vdW-DF2 run on CdK2GeO4 (space group I-4) finished: effective mass of electrons = 0.39 mₑ
MACE-MPA-0 (machine-learned potential) run on Ni2Co5Ru3 (space group Cm) finished: polycrystalline shear modulus in the Voigt-Reuss-Hill approximation = 110.8 GPa, Young's modulus (Voigt–Reuss–Hill average) = 285.4 GPa, Γ-point frequency of the computational cell's topmost phonon branch = 244.3 cm^-1, ν_VRH = 0.287, polycrystalline longitudinal elastic wave velocity vl = 6.096 km s⁻¹, transverse sound velocity vt of the polycrystalline aggregate = 3.330 km s⁻¹
DFT-r2SCAN run on W2VNbO10 (space group C2) finished: N(E) within ~0.4 eV of EF = 0.148 states/eV per atom, spin polarization around the Fermi energy = 96.38 %
DFT-PBEsol run on Pb4Co11Si (space group Pm-3m) (remark: doubtful: the cell and its end members may not have kept one structure) finished: energy of mixing ΔE_mix (reference states: Co11Si5 and Co11Pb5, both in space group Pm-3m) = 47.75 meV atom⁻¹
HISS run on (110)-oriented ZnCo2Ge surface (space group P4/mmm), slab thickness = 10.0 Å (remark: doubtful: it includes the strain energy of another functional's geometry) finished: E_surf = 1.52 J/m²
WC run on (111)-oriented Ga3Mg surface (space group Pm-3m), slab thickness = 7.2 Å (remark: doubtful: it includes the strain energy of another functional's geometry) finished: E_surf = 0.63 J/m²
DFT-r2SCAN run on BaSrPd2Zn2 (space group P-3m1), neutral Sr-on-Ba antisite, 24-atom cell, from the pure elements finished: defect formation enthalpy ΔHf = -0.04 eV
DFT-r2SCAN run on ZnCuScMg (space group F-43m), neutral zinc antisite on the scandium site, cell size N_atoms = 32 finished: N(E) within ~0.4 eV of EF = 0.501 states/eV per atom
DFT-r2SCAN run on RuMo7N8 (space group P3m1) finished: cell parameter a = 5.733 angstrom, unit-cell edge length c = 5.642 angstrom
BEEF-vdW run on WMg4Te3O16 (space group C2) (remark: doubtful: it includes the strain energy of another functional's geometry) finished: energy of mixing ΔE_mix (reference states: MgWO4 and MgTeO4, both in space group P2/c) = -2.883 meV atom⁻¹
DFT-PBEsol run on SrCaTa2N2O4 (space group Pm) finished: low-frequency dielectric constant = 46.3
EAM (force field) run on AlAgCo2 (space group P-6m2) finished: atomic volume = 14.0 A^3/atom
DFT-r2SCAN run on MgCd2S3 (space group Cmc21), (100) surface, 18.4 Å film finished: CBM depth below vacuum = 4.04 eV
DFT-PBEsol run on Zr3CuAl3Ge2 (space group P-62m), neutral Al vacancy, 27-atom cell, from the pure elements finished: defect formation enthalpy ΔHf = 2.06 eV
DFT-r2SCAN run on LaIrPd (space group Imma) finished: cell parameter a = 5.424 angstrom, length of lattice vector b = 5.484 angstrom, unit-cell edge length c = 7.798 angstrom, volumetric mass density = 12.53 g cm⁻³, average distance from each atom to its closest neighbor = 2.884 angstrom, avg. distance from Pd to its 6 NNs = 2.732 angstrom
DFT-r2SCAN run on (001)-oriented Pt6MnTi5 surface (space group Immm), slab thickness = 11.8 Å (remark: doubtful) finished: total magnetic moment per atom = 0.57 Bohr magnetons per atom
DFT-HSE06 run on SnRh2Ti (space group I4/mmm) finished: computed energy gap = 0.00 eV
DFT-r2SCAN run on Zn2Ni3Y (space group Cmmm), substitutional hafnium on the yttrium site, 1 out of 6 finished: N(E) within ~0.4 eV of EF = 0.600 states/eV per atom
DFT (LDA) run on (100)-oriented NiFeZrSi2 surface (space group I-4m2), slab thickness = 7.4 Å (remark: doubtful: it includes the strain energy of another functional's geometry) finished: E_surf = 2.81 J/m²
r²SCAN+rVV10 run on CrB-type ZrSi, substitutional platinum on the silicon site, 1 out of 12 finished: substitution energy = -0.04 eV
r²SCAN-L run on Hf3Zr3In (space group P63/m) finished: N(E) within ~0.4 eV of EF = 1.007 states/eV per atom
HISS run on KSrNb2O6F (space group Immm), Ti substituting for Nb, 1 in 8 (remark: doubtful) finished: net magnetic moment of the simulation cell (spin only) = 0.500 Bohr magnetons, maximum spin magnetic moment on a single atom = 0.201 Bohr magnetons
r²SCAN+SOC run on Sc8GeAs5 (space group I-4), substitutional lutetium on the scandium site (site 2 of 2), 1 out of 16 (remark: doubtful: it includes the strain energy of another functional's geometry) finished: substitution energy = 0.14 eV
PBEsol+DMFT run on (100)-oriented Co4Fe5Ge surface (space group C2/m), slab thickness = 5.7 Å finished: maximum dynamically screened moment of a d shell in the paramagnetic state = 2.724 Bohr magnetons, instantaneous d-shell moment (maximum over sites) = 2.878 Bohr magnetons